Formula  Symmetry  System  Functional  Remark  Result
a Ge dangling bond (backed by two Ge and one O) near the interface of SiO2 on Ge(001)  -  0.6 Å into the Ge from interface 1, total charge 0, reaction: Ge• + H2O → Ge-OH + H  HSE06  one path at one site in one model; the bonds that change differ from those named; the released atom ends up bonded, not free; an end point may not be fully relaxed; not checked against measurements  energy of the transition state relative to the neutral dangling bond alone and H2O in the gas 1.11 eV; energy of the final state relative to the neutral dangling bond alone and H2O in the gas 0.83 eV
amorphous In-Ga oxide (In:Ga = 1:2)  -  Ga atom (neighbours O at 1.79, 1.84, 1.86 and 1.94 Å; nearest metal Ga at 2.83 Å; 4.41 Å from the defect) at an O vacancy (charge +1; the missing O was bonded to 2 In and 2 Ga; nearest metals Ga at 1.7 Å, In at 2.0 Å, In at 2.4 Å, Ga at 2.5 Å and Ga at 3.4 Å)  LAK on r2SCAN geometries  a learned potential made the glass; this form is never the stable one in HSE06  net s spin on the atom (in its PAW sphere) 0.003 electrons; net p spin on the atom (in its PAW sphere) 0.003 electrons; net d spin on the atom (in its PAW sphere) 0.000 electrons
gas-phase dissociative ionization e⁻ + nBuSH → CH3CH2CH2CH2S⁺ (rearranged) + H + 2 e⁻  -  parent molecule: 1-butanethiol  r2SCAN-D4//ωB97X-D3(BJ)  not checked against measurements  thermochemical threshold energy at 0 K 9.71 eV
the gas-phase dissociative ionization e⁻ + ZnEt(OEt) → ZnEt⁺ + OEt + 2 e⁻  -  -  PBE0-D3(BJ)//ωB97X-D3(BJ)  not checked against measurements; a structure keeps a stray imaginary mode  thermochemical threshold energy at 0 K 10.42 eV
hafnon (HfO4Si)  -  B at the Si position, charge +1, spin 1, about C2v symmetry, nucleus: O with 1 Si at 1.63 Å and 2 Hf at 2.07 to 2.39 Å, 2.82 Å from the atom with the most spin, mean of 2 alike  HSE06  a lower, rearranged state exists  isotropic ¹⁷O hyperfine coupling a -3.87 MHz; axial ¹⁷O hyperfine coupling b (A∥ = a + 2b) -2.39 MHz; net spin on the atom (in its Voronoi cell) 0.037 electrons; net s spin on the atom (in its PAW sphere) 0.001 electrons; net p spin on the atom (in its PAW sphere) 0.034 electrons
bare C54-TiSi2(001) slab  -  reaction Hf(NMe2)4 → Hf(NMe2)3* + NMe2* (Hf(NMe2)4 = tetrakis(dimethylamido)hafnium) at a full inhibitor layer of aniline (bound by aniline → C6H6N* + H*; 4.5 per nm²), less one molecule per cell,, 1.57 nm² periodic slab, gas held at 10 Pa  transition-state theory on rev-vdW-DF2//r2SCAN+rVV10  not checked against measurements; other bonds change too; the product can fall back, so it assumes a further step that takes 1 s; the slab has a lower form; with estimated vibrations  log10 of the net rate per site in s⁻¹, ignoring competing reactions (150 °C) -21.7; log10 of the net rate per site in s⁻¹, ignoring competing reactions (250 °C) -21.2; log10 of the net rate per site in s⁻¹, ignoring competing reactions (350 °C) -20.8
reaction Ta(N(CH3)2)3(NH3)* → Ta(N(CH3)2)2(NH3)* + N(CH3)2* on N-terminated ε-TaN(10-11)  -  -  rev-vdW-DF2  -  Ta-N distance in the transition state (breaking bond) 3.01 Å; magnitude of the transition state's imaginary frequency (rigid slab) 63 cm-1; net Bader charge on the adsorbate in the transition state -0.13 e; zero-point correction to the forward barrier -0.04 eV
gas-phase addition of SiH4 to MoO2F2 to form MoH(O)(SiH3O)F2  -  -  PW6B95-D3(BJ)//ωB97X-D3(BJ)  not checked against measurements  reaction enthalpy at 298 K -39.3 kJ/mol
amorphous SiO2 with 4.1 OH/nm²  -  band of the symmetric C-H stretch of CH3 bonded to N (3 modes per cell) at the reacting site before the step O-H* + O-Hf(NEtMe)3* → (O)2Hf(NEtMe)2* + HNEtMe (earlier: Hf(NEtMe)4 binds at O-H and loses NEtMe as HNEtMe), 1.5 nm² supercell  rev-vdW-DF2  such values missed their lab check in r2SCAN+rVV10; one small patch, and a learned potential made the glass  harmonic wavenumber (intensity-weighted mean) 2870 cm-1
TiBr4 on fluorinated α-Al2O3(0001) with 15.3 bridging F/nm²  -  undissociated, 0.73 molecules/nm²  r2SCAN+rVV10  -  net Bader charge on the adsorbate 0.04 e; vacuum level shift on adsorption 0.03 eV
the reaction Ni(Cp)* → Ni* + (Cp)* on Al/Ni-terminated NiAl(110)  -  -  RPBE//rev-vdW-DF2  this method puts whole depositions too far uphill  reaction energy (each species adsorbed separately) 1.80 eV
SiCl2SiCl3* fragmentation step giving SiCl3* + SiCl2* on a CoSi(100) slab with an Co/Si mixed termination  -  -  r2SCAN+rVV10//rev-vdW-DF2  the same calculation in rev-vdW-DF2 missed its lab check; an adsorbate has partly split; the saddle has no imaginary mode on a rigid slab; the barrier may be far too high, as the path may not begin at the reactant's lowest pose; the slab's lower magnetic state isn't used  activation barrier from the adsorbed reactant 0.55 eV
MFM capacitor at V = 0 (film: Pca21 Hf0.5Zr0.5O2 (111), both electrodes: Ru (0001))  -  6 cation planes thick, ordered alloy, hcp Ru strained to fit the film, abrupt single-domain model, polarization counted from cubic fluorite, with Al in place of all the outermost cations and 1/2 O removed for each outermost cation at its top interface, polarized toward the top interface, planes counted from the interface that the polarization points away from  r2SCAN+rVV10  not checked against measurements  mean cation Bader charge in cation plane 1 2.57 e; mean cation Bader charge in cation plane 2 2.67 e; mean cation Bader charge in cation plane 3 2.67 e; mean cation Bader charge in cation plane 4 2.67 e; mean cation Bader charge in cation plane 5 2.67 e; mean cation Bader charge in cation plane 6 2.34 e
hydroxylated (-111) surface of monoclinic HfO2 with 2.3 terminal and 2.3 bridging OH groups per nm²  -  C atom (in C5H7O2; bonded to O and 2 C; one of 2 alike) of reacted acetylacetone (enol) (split into C5H7O2 (on Hf) and H (on O)), 0.76 nm⁻² coverage  PBEsol ΔSCF on r2SCAN+rVV10 geometries  not checked against measurements; other products may be lower; less sure, as electrons probably drifted into a level that the hole pulls down  core-level C 1s binding-energy shift (relative to C bonded to O and 2 C in gaseous Hacac, 1.31, 1.38 and 1.49 Å from its heavy neighbours) -0.69 eV
Ge  Fd-3m  under (110)[1-10] shear, all other stress components relaxed  RPBE  -  true shear stress (at 1.4% shear strain) 0.46 GPa; true shear stress (at 3.5% shear strain) 1.14 GPa; true shear stress (at 7% shear strain) 2.24 GPa; true shear stress (at 10.5% shear strain) 3.26 GPa; true shear stress (at 14% shear strain) 4.15 GPa; true shear stress (at 17.5% shear strain) 4.83 GPa
aqueous cleavage of the Zn-O bond of Zn(OH)(H2O)2-OZn(OH)(H2O)2 (a cluster model of an oxide of In, Ga, Zn or Sn, such as IGZO or ITO) by oxalic acid  -  3 extra explicit H2O, [etchant] = 1 M, incoming ligand coordinates to the metal first  ωB97M-V/C-PCM//B3LYP-D4  this method missed its lab check; the metal has fewer neighbors than in many solids, so may react far more easily than its film; the metal may hold too few waters; ωB97M-V's barriers on metals are below measured ones; forms with a further bridge, which can be much lower, were left out  Gibbs energy barrier at 25 °C (largest rise from the reactants or any minimum reached first) 25.2 kJ/mol; log10 of the Eyring rate per bond in s⁻¹ (25 °C, 1 mol/L of etchant) 8.4